We ran rev-vdW-DF2 on MoO2Br2(ads) on the mixed Mo–Si termination of tetragonal MoSi2(110) and found that its d_max(Mo-O) within the adsorbate is 1.91 Å.